DFT results

1. BaNiF4 (Cmc21): GW (G0W0 from r2SCAN) theoretical smallest direct gap 7.16 eV, theoretical fundamental gap including spin–orbit effects 7.11 eV, quasiparticle weight at the valence band maximum 0.73, quasiparticle weight at the conduction band minimum 0.71
2. EuBi3O4Cl4 (Pmm2): r2SCAN+rVV10 spin splitting between the valence band edges 0.09 eV, opposite-spin conduction band edge above the CBM 2.99 eV
3. K2GaAsI6 (R3): r2SCAN+rVV10 ΔE_f -0.80 eV per atom
4. Cs3NaMn2Cl9 (P-3m1, no. 164): r2SCAN+U+rVV10 magnetic moment 0.60 μ_B/atom
5. Ag2CuPt2O6 (C2/m, no. 12): DFT (r2SCAN) magnetic moment 0.00 μ_B/atom
6. Li2AcNpF8 (I-4, no. 82): DFT (r2SCAN) nearest-neighbour Li–F distance 1.89 Å, nearest-neighbour Np–F distance 2.39 Å, nearest-neighbour Ac–F distance 2.48 Å
7. ZnAu2F12 (C2/c): r2SCAN shifted to the HSE06 gap zero-frequency electronic refractive index 1.82, high-frequency relative permittivity 3.33, n(589 nm) 1.88, long-wavelength refractive-index anisotropy 0.020, optical birefringence at 589 nm 0.021, Abbe coefficient 21
8. FrLi2Bi (Pmmn, no. 59): r2SCAN+rVV10 theoretical smallest direct gap 0.45 eV, theoretical fundamental gap including spin–orbit effects 0.17 eV, theoretical smallest same-k valence-to-conduction gap with SOC 0.21 eV